First-principles data

[RPBE ΔSCF on r²SCAN+rVV10 geometries] Ru(0001), with a full layer of H in fcc hollows, Al atom (bonded to 3 Cl, and to Ru of the surface) of intact adsorbed AlCl3, coverage 0.99 per nm² (remark: not checked against measurements): shift in Al 2p3/2 core ionisation energy (binding energy plus adsorbate-free surface work function) relative to aluminum attached to 3 Cl in AlCl₃ gas = -3.95 eV
[ωB97M-V//ωB97X-D3(BJ)] product-side complex in the gas-phase protolytic ligand exchange Rh(CH₂CHCH₂)₃ + HI → Rh(CH₂CHCH₂)₂I + CH₃CHCH₂, singlet (remark: not checked against measurements): H_rel (298 K, separated reactants as zero) = -133.4 kJ/mol
[transition-state theory on rev-vdW-DF2//r²SCAN+rVV10 (no better than guessing on published processes)] bare copper(111) versus amorphous SiO₂, OH coverage 4.1 nm⁻², initial uptake of trichloro(cyclopentadienyl)hafnium after the inhibitor acetylacetone (enol) (100 Pa; a full layer wherever it stays), precursor at 10 Pa (remark: this method missed its lab check on sticking probabilities; first steps on ideal surfaces, not a film's selectivity; one patch of a glass that a learned potential made; the limits are for a further step that takes 1 s or no time; the slab has a lower form; this approach missed its lab check on selectivity; uptake on Cu(111) is rough; uptake on SiO2 may be too low): lower limit of log10 r_uptake(Cu(111)) − log10 r_uptake(SiO₂) at 150 °C = -7.4, lower limit of log10 r_uptake(Cu(111)) − log10 r_uptake(SiO₂) at 250 °C = -8.1, lower limit of log10 r_uptake(Cu(111)) − log10 r_uptake(SiO₂) at 350 °C = -8.6, upper limit of the log10 uptake-rate ratio Cu(111)/SiO₂ at 150 °C = 2.1, upper limit of the log10 uptake-rate ratio Cu(111)/SiO₂ at 250 °C = 2.4, upper limit of the log10 uptake-rate ratio Cu(111)/SiO₂ at 350 °C = 2.3
[r²SCAN+rVV10] polar Pca2₁ phase of Hf₀.₅Zr₀.₅O₂ with 3.12 cat.% Ba and compensating vacancies on 1.56% of O sites, (111) film at -1% biaxial strain, one quasi-random Zr16Hf15BaO63 cell: crystallographic density = 8.205 g/cm3, effective IR-active phonon frequency = 310 1/cm
[r²SCAN+rVV10] Si0.5Ge0.5(100)-(2×1), with one H on each dimer atom, etch step H2O2(g) → H2O (near the surface, with no covalent bond to it) + O (on its neighbour Si and the site's own Ge), with the surface's Si-Ge (the named bond) parted (the first reaction of H2O2 near the Ge-Si dimer bond of (*Ge)2(*SiH)GeH), 1.22 nm² cell (remark: this method missed its lab check on barriers; another bond may react more easily; one random arrangement of the alloy): energy barrier from the adsorbed state = 0.72 eV, transition state energy with respect to the separated reactants = 0.46 eV, reverse reaction barrier = 5.24 eV, overall barrier height, max(E_j − E_i) for state j after state i = 0.72 eV
[HSE] nitrogen vacancy near the Al₂O₃/GaN(0001) interface, 4.1 Å into the GaN from interface 1, the Ga face, (0001), of GaN against Al2O3, at a site bonded to 4 Ga (remark: one site in one model; a metastable level; this method missed its lab check): (+2/+1) charge transition level above the a-Al₂O₃ VBM = 0.84 eV, trap level (+2/+1) below E_C of a-Al₂O₃ = 4.60 eV
[r²SCAN+rVV10] hydroxylated m-HfO₂(1̄11) with 2.3 terminal and 2.3 bridging OH groups per nm², band of the symmetric Hf-O stretch of OH bonded to two Hf (mixed with the symmetric Hf-O stretch of O bonded to two Hf; skeletal bend at Hf bonded to two Cl and three O; one mode per cell) at the reacting site before the step (O)2HfCl2* + H2O → (O)2HfCl(OH)* + HCl (earlier: HfCl4 binds at O-H and loses Cl as HCl, then the grafted group loses Cl as HCl to another O-H), 1.3 nm² cell (remark: not checked against measurements; less sure, as it couples to atoms that were held): I_IR per cell (E ⊥ surface) = 0.2 km/mol
[r²SCAN] Hf₀.₅Zr₀.₅O₂ in the non-polar Pbcn phase with W substituting on 12.5% of cation sites and cation vacancies on 6.25% of cation sites compensating the charge, stress-free, one quasi-random Zr14Hf12W4O64 cell (remark: not checked against measurements): smallest pseudocubic lattice constant = 4.975 Å, intermediate pseudocubic lattice parameter = 5.141 Å, maximum pseudocubic lattice parameter = 5.492 Å
[HSE06 on r²SCAN geometries] amorphous InGaZnO₄ (a-InGaZnO₄), Zn atom (neighbours O at 1.94, 1.97 and 1.98 Å; H at 1.62 Å; nearest metal Ga at 2.91 Å; 1.62 Å from the defect) at interstitial H (charge -1; as H on metal; nearest metals Zn at 1.6 Å, Ga at 1.7 Å, Zn at 3.0 Å, Zn at 3.2 Å and Ga at 3.3 Å) (remark: such values missed their lab check; a learned potential made the glass; usually not the lowest form at this charge): electric quadrupole interaction constant C_Q(⁶⁷Zn) = -13.6 MHz, quadrupolar asymmetry = 0.81
[RPBE on r²SCAN+rVV10 geometries] one Co adatom on free-standing monolayer h-BN with a tetravacancy (one N and its three neighbours removed) with O substituted at all 6 rim sites (remark: the same calculation in r2SCAN+rVV10 missed its lab check): E_sheet + E_free atom − E_sheet+atom at the most stable site = -0.04 eV, transition-state energy for penetration relative to the free atom = 0.80 eV, energy of the most strongly bound site measured from the adatom state on the pristine sheet = 0.04 eV, energy relative to an adatom on the pristine sheet at the transition state for passing through = 0.80 eV
[PBE0-D3(BJ)] gas-phase reaction In(dmap)3 + H2O → In(OH)(dmap)2 + Hdmap, dmap: 1-dimethylamino-2-propoxo (remark: not checked against measurements): enthalpy change of the reaction at 298 K = 14.5 kJ/mol, entropy of reaction, ΔS_rxn (T = 298 K, P = 1 bar) = 70 J/(mol K)
[TASK] regular Si-Si bond with added H near the interface of Si4O5N2 on Si(001), 1.0 Å into the Si from interface 1 (remark: one site in one model; shallow levels aren't counted; the passivant doesn't stay bonded at the defect; the defect moves or rebonds away from this site): equilibrium charge state at E_F = E_VBM of Si = 1 e, defect charge state with the Fermi level at the Si conduction band edge = 0.00 e
[r²SCAN+rVV10] β-Si3N4(0001) with 6.0 NH2 and 6.0 NH per nm², band of the rock of NH2 bonded to Si (one mode per cell) at the reacting site after the step N-H* + SiMe2(NMe2)2 → N-SiMe(NMe2)2* + CH4, 1.5 nm² cell (remark: not checked against measurements; the product may have lower forms): I_IR per cell (E ⊥ surface) = 23 km/mol
[HSE] interstitial N₂ in an amorphous In–Ga–Zn oxide with atomic ratio In:Ga:Zn = 1:1:4, at a site beside a void where it rests at charge 0 as an N2 molecule, with N bonded to no metal, and N bonded to no metal, Fermi level at the conduction band minimum, against N2 gas (remark: a learned potential made the glass; not checked against measurements; without dispersion; one site in one model): formation energy in charge state 0 = 1.24 eV
[transition-state theory on RPBE//r²SCAN+rVV10] α-cristobalite SiO2(101) with 4.9 single silanols per nm², etch step (*NH)(*O)2SiF + CH3F(g) → (*O)2SiF2···*NH(CH3) (CH3F adding across the Si-N back bond; NH in place of one of the site's O neighbours), 1.63 nm² cell (remark: r2SCAN+rVV10 missed its lab check on barriers): common logarithm of the reaction frequency per free site in s⁻¹ at 25 °C, gas supplied at 1 Torr = -46.1, common logarithm of the reaction frequency per free site in s⁻¹ at 250 °C, gas supplied at 1 Torr = -25.6, common logarithm of the reaction frequency per free site in s⁻¹ at 600 °C, gas supplied at 1 Torr = -14.5
[rev-vdW-DF2] a 5-atom Pt cluster on monolayer WS2, lowest form found, unreacted with the surface (remark: the same calculation in r2SCAN+rVV10 missed its lab check; the program warned about an electronic state): average energy per atom needed to remove all atoms of the cluster from the surface to vacuum as free atoms = 3.92 eV